Computed values

HSE06 hybrid DFT predicts that the complex formed by a carbon substitutional on silicon and a gallium substitutional on silicon in α-quartz SiO2 (charge 0, spin 1/2, about C1 symmetry, nucleus: Si with 4 O at 1.61 to 1.62 Å, 3.52 Å from the atom with the most spin) has an integrated spin magnetization in the atom's Voronoi volume of 0.000 electrons.
RPBE//r2SCAN+rVV10 gives the reaction NH2* → NH2(g) (desorption of a radical) at a surface Si atom on otherwise H-covered 4H-SiC(11-20) (co-adsorbed H on an adjacent C, slab supercell with 1.07 nm² surface area per side) (remark: not checked against measurements) an E_des of 3.91 eV.
r2SCAN ΔSCF on r2SCAN+rVV10 geometries gives a Cl atom (bonded to In of the surface) of the adsorbed product of the step MoO2Cl2 → MoO2Cl* + Cl* on clean InP(110) surface (coverage 0.68 × 10¹⁴ cm⁻²) (remark: its lab check passed, but had no case like this; the product may have lower forms) a Cl 2p3/2 core-electron binding energy (CEBE) from the adsorbate-free substrate's vacuum level on a scale anchored to one measured line of 202.63 eV.
rev-vdW-DF2 predicts that substitutional As at the Al site 2.2 Å below the Al/Ir-terminated IrAl(110) surface has a signed vertical distance of As above the clean slab's top atoms of -2.11 Å, a Δr(As) relative to the lattice site of 0.14 Å, an As–Ir NN distance of 2.44 Å, a Bader charge of the arsenic atom of 0.38 e and a max. host atom displacement of 0.17 Å.
DD-RSH-CAM predicts that the hydrogen interstitial in C [Fd-3m, No. 227] (remark: not checked against measurements) has an E(+/0) - E_VBM of 1.74 eV, an E_CBM - E(+/0) of 3.82 eV, an E(0/-) - E_VBM of 4.10 eV and an E_CBM - E(0/-) of 1.46 eV.
BEEF-vdW on rescaled rev-vdW-DF2 geometries predicts that substitutional Sb at a lattice site 2.3 Å below the stepped Ru(10-15) surface (remark: the same calculation in rev-vdW-DF2 missed its lab check on pure metals) has a ΔE_sub (Sb from SbH3(g) − 3/2 H2(g), Ru to Ru(s)) of -0.79 eV and a segregation energy relative to the equivalent site 3.9 Å below the surface (negative if this site is favored) of -0.19 eV.
ωB97X-D3(BJ) gives gaseous Ir(NO)⁺ (doublet, cation of: nitrosyliridium) an Ir-N internuclear distance of 1.727 Å.
r2SCAN+rVV10 gives one H2O molecule in HfSiO4 glass (most stable site in a single supercell, center 2.52 Å from the nearest unperturbed host atom, shortest guest–host distance d(H–O) = 2.16 Å) (remark: not checked against measurements; a learned potential made the glass; for the intact gas, which may also react with the glass) an E_sol (vs. free gas, < 0 if bound) of -1.40 eV and a ZPE correction to the solution energy of 0.10 eV.
scalar-relativistic ωB97M-V gives an isolated pair of neutral Al and Bi atoms (lowest electronic state found, classical scattering by the repulsive part of the potential, by centre-of-mass energy) (remark: not checked against measurements) a momentum-transfer cross section at 100 eV of 4.23 Å², a momentum-transfer cross section at 300 eV of 2.59 Å², a momentum-transfer cross section at 1000 eV of 1.36 Å² and a momentum-transfer cross section at 3000 eV of 0.677 Å².
scalar-relativistic r2SCAN predicts that an isolated pair of neutral Si and Lu atoms (lowest electronic state found, spin-unrestricted) has an expectation value of S² at a separation of 0.25 Å of 0.77, an expectation value of S² at a separation of 0.3 Å of 0.77, an expectation value of S² at a separation of 0.35 Å of 3.76, an expectation value of S² at a separation of 0.4 Å of 3.76, an expectation value of S² at a separation of 0.45 Å of 3.76 and an expectation value of S² at a separation of 0.5 Å of 3.76.
PBE0-D3(BJ) on r2SCAN+rVV10 geometries predicts that one CO molecule in organosilicate glass (SiCOH) with 25% of its bridges as Si-CH2-Si (Si32C16O48H32 model) (bottleneck of a single cell, ring of 8 Si + 2 C + 6 O, center 2.13 Å from nearest unperturbed host atom, min. contact O–H 2.21 Å) (remark: not checked against measurements; the glass is a bond-switching model) has an ETS − E_gas for permeation (TS: highest point of the easiest path through the glass, gas: free-gas reference state) of 0.84 eV and a diffusion energy barrier ΔE_diff (top of the easiest pathway through the glass, with the lowest-energy site as zero) of 1.18 eV.
LDA on r2SCAN+rVV10 geometries predicts that wurtzite AlN with a nitrogen vacancy at a 180° domain wall on the (21-30) plane (inversion domain boundary (IDB*) stepping via migration of its kinks, kink spacing 2½ cells, -2% biaxial strain normal to the polar axis, q = +1, 81 Å² of wall per defect) (remark: not checked against measurements) has a domain-wall motion barrier without the defect, for the same wall area of 1.209 eV.
HSE06 hybrid DFT gives Sn on B's site beside an adatom of H in free-standing monolayer h-BN (remark: depends on the cell's size; not checked against measurements) a formation energy when neutral (from α-Sn, H2 gas and α-B) of 4.36 eV.
HISS gives the Cl_O defect in a-In-Ga-O (In/Ga = 1/1) (for EF at the conduction band minimum and ½Cl2 and ½O2 reservoirs, at the oxygen site formerly bound to gallium at 1.85, 1.88 and 2.04 Å) (remark: a learned potential made the glass; not checked against measurements; one site in one model; the ion has left its site, so it's more like an interstitial near a neutral vacancy; includes a lasting rearrangement of the glass) an energy of formation for charge state -1 of 4.05 eV.
ωB97M-V/SMD//B3LYP-D4 with no outer waters and a literature proton hydration energy gives the aqueous half-reaction [CeF2(H2O)6]²⁺ + e⁻ ⇌ [CeF2(H2O)6]⁺ (remark: this method missed its lab check; the method's mean absolute error on like measurements is 0.49 V) a standard electrode potential relative to the standard hydrogen electrode (SHE) of 1.61 V.
r2SCAN+rVV10 predicts that tetragonal P42/nmc ZrO2 with Bi substituting 6.25% of the cation sites and charge-compensating vacancies on 1.56% of the O sites (no applied stress, one SQS realization with cell contents Zr30Bi2O63) has a density of 6.344 g/cm³ and an effective polar-mode frequency of 212 cm⁻¹.